monoclinic InPdSr2O6 [P2_1/c] was studied in DFT (r2SCAN), where its absolute value of eQV_zz/h at the indium nucleus equals 18.3 MHz and its position of the highest-frequency peak in the indium NQR spectrum equals 2.91 MHz.
Within r²SCAN+U, monoclinic NiMgSi2O6 [C2/c] is found to have an average net Bader charge per Mg atom of 1.78 e, an average net Bader charge per Ni atom of 1.38 e, an average net Bader charge per Si atom of 3.31 e and an average net Bader charge per O atom of -1.63 e.
rhombohedral Pd9Sc2Ca [R-3m] was studied in DFT (r2SCAN), where its L* equals 80, its colour parameter a* equals 2, its CIELAB b* (+ yellow, − blue) equals 3 and its CIELAB chroma C* equals 4.
monoclinic Y4Sr3S8 [C2/m] was studied in r²SCAN+rVV10, where its spectral reflectance R(λ) at 450 nm equals 12 %, its spectral reflectance R(λ) at 550 nm equals 7 %, its spectral reflectance R(λ) at 633 nm equals 5 % and its spectral reflectance R(λ) at 650 nm equals 4 %.
rhombohedral Pt2Pd7CaSr2 [R-3m] was studied in DFT (r2SCAN), where its unscreened plasma frequency equals 2.68 eV, its rms electron group velocity at EF equals 2.42 ×10⁵ m/s, its bulk resistivity × electron mean free path equals 20.8 ×10⁻¹⁶ Ω m², its ħω_p,min equals 2.43 eV, its ħω_p (max) equals 2.80 eV and its product of resistivity and electron mean free path along the most favourable axis equals 19.5 ×10⁻¹⁶ Ω m².
monoclinic Ti4CaO8 [C2/m] was studied in r²SCAN+U, where its mean Ca Bader volume equals 13.1 Å^3, its mean Ti Bader volume equals 7.5 Å^3 and its mean O Bader volume equals 15.7 Å^3.
Within DFT (r2SCAN), Ca2NiGe2 [C2/m] is found to have an unscreened Drude plasma energy of 3.23 eV, a smallest principal Drude plasma energy ħω_p of 2.27 eV, a lowest-energy plasmon of 14.36 eV, a solar absorptance of an opaque sample of 52 %, a visible light transmittance of a 10 nm film of 28 % and a hyperbolic bandwidth of 0.00 eV.
C28H22Cl2N2 [P-1] was studied in r²SCAN+rVV10, where its me* at 4° from a equals 2.1 m_e, its electron effective mass at 4° from the normal to the ac plane equals 6.5 m_e and its electron effective mass in a direction tilted 2 degrees from the perpendicular to the ab plane equals 14 m_e.
tetragonal CuCrCaAs2 [I-4m2] was studied in DFT (r2SCAN), where its electric field gradient (EFG) Vzz at calcium nuclei equals 0.14 ×10²¹ V/m², its EFG asymmetry parameter η at the Ca site equals 0.00, its absolute value of eQV_zz/h at the calcium nucleus equals 0.136 MHz, its position of the highest-frequency peak in the calcium NQR spectrum equals 0.029 MHz, its electric field gradient (EFG) Vzz at chromium nuclei equals 2.17 ×10²¹ V/m² and its EFG asymmetry parameter η at the Cr site equals 0.00.
Within DFT (r2SCAN), tetragonal AgBa4 [I4/m] is found to have a net magnetization of 0.00 Bohr magnetons per atom.
Within r²SCAN+U, monoclinic VAlCe2O6 [P2_1/c] is found to have an electron density-of-states effective mass of 3.3 m_e, an effective conduction band density of states (300 K) of 1.5e+20 per cm³, a separation between the lowest conduction band and the next one of the same spin of 0.02 eV, a ΔE from CBM to opposite-spin CBM of 1.11 eV, a hole eff. mass of 15 m_e and a density-of-states mass md* for holes of 6.8 m_e.
orthorhombic BaAsF5 [Pbcm] was studied in hybrid DFT (HSE06), where its calculated minimum direct band gap equals 6.75 eV and its bandgap calculated with spin–orbit coupling (SOC) equals 6.73 eV.